First-principles data

* D019 GaTi3 (P63/mmc, #194), -0.75% biaxial strain in the (0001) plane: r²SCAN ΔE vs. the undeformed cell 1.547 meV atom⁻¹, mean in-plane normal stress in the tension-positive convention -2.051 GPa
* Al3N8V3 (P-6, #174), +1.6% uniaxial strain along [1-100], other dimensions held: GGA-PBEsol ΔE vs. the undeformed cell 2.090 meV atom⁻¹, stress along the uniaxial loading direction (positive for tension) 3.560 GPa
* rock-salt PbTe (Fm-3m, #225), +1.5% uniaxial strain along [001]: revTPSS ΔE vs. the undeformed cell 2.669 meV atom⁻¹, stress along the uniaxial loading direction (positive for tension) 1.625 GPa
* ordered Sb2Se0.75Te0.25 (P3m1, #156), -2.4% biaxial strain in the (0001) plane: GGA-PBEsol ΔE vs. the undeformed cell 7.490 meV atom⁻¹, mean in-plane normal stress in the tension-positive convention -1.874 GPa
* NbTe4W, sheet, +1% biaxial strain in its plane: r²SCAN ΔE vs. the undeformed cell 1.892 meV atom⁻¹, average in-plane stress (tensile positive) 0.814 N/m
* α-CdO4S, -4.5% uniaxial strain along [001], other dimensions held: MACE-MPA-0 (machine-learned potential) ΔE vs. the undeformed cell 6.954 meV atom⁻¹, stress along the uniaxial loading direction (positive for tension) -4.114 GPa
* 2H-CSi, +1.5% biaxial strain in the (0001) plane: GGA-PBEsol ΔE vs. the undeformed cell 8.210 meV atom⁻¹, mean in-plane normal stress in the tension-positive convention 8.503 GPa
* In2Ga3As5 (C2), -3.6% uniaxial strain along [100], other dimensions held: GGA-PBEsol (remark: doubtful) ΔE vs. the undeformed cell 11.66 meV atom⁻¹
* Hf3O16Ti2Zr3 (C2, #5), +0.5% biaxial strain in the (010) plane: GGA-PBE ΔE vs. the undeformed cell 0.462 meV atom⁻¹, mean in-plane normal stress in the tension-positive convention 1.609 GPa
* AsBrCuGa (I212121, #24), -2.25% uniaxial strain along [100]: GGA-PBE ΔE vs. the undeformed cell 1.345 meV atom⁻¹, stress along the uniaxial loading direction (positive for tension) -0.739 GPa
* ordered Sn0.5Ge0.5O2 (P21/c, #14), +1.6% biaxial strain in the (001) plane: rigid-ion Morse (force field) ΔE vs. the undeformed cell 8.264 meV atom⁻¹, mean in-plane normal stress in the tension-positive convention 7.964 GPa
* BiSbSeTe2 (C2/m, #12), +1.5% biaxial strain in the (100) plane: PET-MAD-S 1.6+D3(BJ) (machine-learned potential) ΔE vs. the undeformed cell 2.704 meV atom⁻¹, mean in-plane normal stress in the tension-positive convention 0.858 GPa
* NbO5V (Cm, #8), -1.2% biaxial strain in the (010) plane: MACE-MPA-0 (machine-learned potential) ΔE vs. the undeformed cell 2.437 meV atom⁻¹, mean in-plane normal stress in the tension-positive convention -2.438 GPa
* ordered Ge0.3Si0.7 (Cm, #8), +3% shear strain between [001] and [010]: GFN1-xTB (tight binding) ΔE vs. the undeformed cell 2.445 meV atom⁻¹, τ 1.151 GPa
* ordered Sn0.1Si0.4Ge0.5 (Imm2, #44), +2% biaxial strain in the (001) plane, other dimensions held: GGA-PBEsol ΔE vs. the undeformed cell 8.679 meV atom⁻¹, mean in-plane normal stress in the tension-positive convention 3.111 GPa
* CoNiGeSi (P21/m), +1.5% uniaxial strain along [001]: MACE-MPA-0 (machine-learned potential) ΔE vs. the undeformed cell 1.064 meV atom⁻¹, stress along the uniaxial loading direction (positive for tension) 1.849 GPa
* Ca2Nb2O7 (Fd-3m, #227), +1% biaxial strain in the (110) plane, other dimensions held: GGA-PBEsol ΔE vs. the undeformed cell 2.694 meV atom⁻¹, mean in-plane normal stress in the tension-positive convention 3.490 GPa
* Sb2Sn2Te5 (R3m, #160), +1% biaxial strain in the (0001) plane: LDA ΔE vs. the undeformed cell 1.428 meV atom⁻¹, mean in-plane normal stress in the tension-positive convention 0.700 GPa
* As2BiO10Sb (P-1, #2), -1% biaxial strain in the (100) plane: WC ΔE vs. the undeformed cell 0.957 meV atom⁻¹, mean in-plane normal stress in the tension-positive convention -1.093 GPa
* As2In3P (Pmm2, #25), +2% biaxial strain in the (001) plane: MACE-MPA-0 (machine-learned potential) ΔE vs. the undeformed cell 4.298 meV atom⁻¹, mean in-plane normal stress in the tension-positive convention 1.185 GPa
* Li2TaNbO6 (C2/m), -1.2% uniaxial strain along [100]: PET-OMat-S (machine-learned potential) ΔE vs. the undeformed cell 0.897 meV atom⁻¹, stress along the uniaxial loading direction (positive for tension) -1.849 GPa
* As5In6P (P3m1, #156), +2.4% biaxial strain in the (0001) plane: PET-OMAD-S (machine-learned potential) ΔE vs. the undeformed cell 11.12 meV atom⁻¹, mean in-plane normal stress in the tension-positive convention 2.529 GPa
* WMo (Cmmm), -1.5% biaxial strain in the (001) plane: EAM (force field) ΔE vs. the undeformed cell 11.82 meV atom⁻¹, mean in-plane normal stress in the tension-positive convention -8.165 GPa
* CsK2O8ScV2 (P-3m1, #164), -3% uniaxial strain along [11-20], other dimensions held: PET-OMat-S+D3(BJ) (machine-learned potential) ΔE vs. the undeformed cell 6.041 meV atom⁻¹, stress along the uniaxial loading direction (positive for tension) -4.103 GPa
* Hf3NbO8 (Amm2, #38), -2% uniaxial strain along [010]: PET-OMat-S (machine-learned potential) ΔE vs. the undeformed cell 3.149 meV atom⁻¹, stress along the uniaxial loading direction (positive for tension) -4.531 GPa
* CLYC (Cl6Cs2LiY), -1% uniaxial strain along [110]: optB88-vdW ΔE vs. the undeformed cell 0.345 meV atom⁻¹, stress along the uniaxial loading direction (positive for tension) -0.390 GPa
* C4SSeTe2Tl8 (R3m, #160), -1% biaxial strain in the (11-20) plane: GGA-PBEsol ΔE vs. the undeformed cell 1.247 meV atom⁻¹, mean in-plane normal stress in the tension-positive convention -0.832 GPa
* δ′-NTi2, +0.75% biaxial strain in the (001) plane: GFN1-xTB (tight binding) ΔE vs. the undeformed cell 0.902 meV atom⁻¹, mean in-plane normal stress in the tension-positive convention 1.484 GPa
* ordered GaTe0.125Se0.875 (P3m1, #156), +1.5% uniaxial strain along [11-20], other dimensions held: PBE+D3(BJ) ΔE vs. the undeformed cell 1.343 meV atom⁻¹, stress along the uniaxial loading direction (positive for tension) 1.282 GPa
* Co3NiSi8 (C2/m, #12), -0.5% biaxial strain in the (001) plane: GFN1-xTB (tight binding) ΔE vs. the undeformed cell 0.337 meV atom⁻¹, mean in-plane normal stress in the tension-positive convention -0.773 GPa
* AsGaIn3N3 (Pm, #6), -2.4% uniaxial strain along [100]: GFN1-xTB (tight binding) ΔE vs. the undeformed cell 3.104 meV atom⁻¹, stress along the uniaxial loading direction (positive for tension) -2.352 GPa
* MoSe2, sheet, -1% biaxial strain in its plane: r²SCAN ΔE vs. the undeformed cell 3.148 meV atom⁻¹, average in-plane stress (tensile positive) -1.503 N/m